DFT results

single gas-phase pair of neutral Si and Ar atoms, lowest electronic state found, head-on collision, vs. center-of-mass energy by scalar-relativistic LDA (remark: not checked against measurements) => closest-approach distance at 1000 eV 0.4261 Å, closest-approach distance at 3000 eV 0.2615 Å
single gas-phase pair of neutral Ga and Re atoms, lowest electronic state found, head-on collision, vs. center-of-mass energy by scalar-relativistic Hartree-Fock (remark: not checked against measurements) => closest-approach distance at 300 eV 0.886 Å, closest-approach distance at 1000 eV 0.662 Å, closest-approach distance at 3000 eV 0.4874 Å
an isolated pair of neutral Mg and Al atoms, lowest electronic state found, head-on collision, by centre-of-mass energy by scalar-relativistic r²SCAN (remark: not checked against measurements) => closest-approach distance at 1 eV 2.108 Å, closest-approach distance at 3 eV 1.852 Å, closest-approach distance at 10 eV 1.469 Å, closest-approach distance at 30 eV 1.099 Å, closest-approach distance at 100 eV 0.801 Å, closest-approach distance at 300 eV 0.587 Å
single gas-phase pair of neutral C and Ne atoms, lowest electronic state found, head-on collision, vs. center-of-mass energy by scalar-relativistic Hartree-Fock (remark: not checked against measurements) => closest-approach distance at 1 eV 1.750 Å, closest-approach distance at 3 eV 1.401 Å, closest-approach distance at 10 eV 1.046 Å, closest-approach distance at 30 eV 0.811 Å, closest-approach distance at 100 eV 0.595 Å, closest-approach distance at 300 eV 0.4201 Å
single gas-phase pair of neutral N and Tc atoms, lowest electronic state found, head-on collision, vs. center-of-mass energy by scalar-relativistic LDA (remark: not checked against measurements) => closest-approach distance at 1000 eV 0.4201 Å, closest-approach distance at 3000 eV 0.2733 Å
single gas-phase pair of neutral Ne and Pt atoms, lowest electronic state found, head-on collision, vs. center-of-mass energy by scalar-relativistic LDA (remark: not checked against measurements) => closest-approach distance at 300 eV 0.738 Å, closest-approach distance at 1000 eV 0.523 Å, closest-approach distance at 3000 eV 0.3582 Å
an isolated pair of neutral V and Sb atoms, lowest electronic state found, head-on collision, by centre-of-mass energy by scalar-relativistic CCSD(T) (remark: not checked against measurements) => closest-approach distance at 1 eV 1.959 Å, closest-approach distance at 3 eV 1.858 Å, closest-approach distance at 10 eV 1.657 Å, closest-approach distance at 30 eV 1.413 Å, closest-approach distance at 100 eV 1.127 Å, closest-approach distance at 300 eV 0.855 Å
an isolated pair of neutral I and Xe atoms, lowest electronic state found, head-on collision, by centre-of-mass energy by scalar-relativistic LDA (remark: not checked against measurements) => closest-approach distance at 1 eV 2.548 Å, closest-approach distance at 3 eV 2.326 Å, closest-approach distance at 10 eV 2.014 Å, closest-approach distance at 30 eV 1.691 Å, closest-approach distance at 100 eV 1.335 Å, closest-approach distance at 300 eV 1.032 Å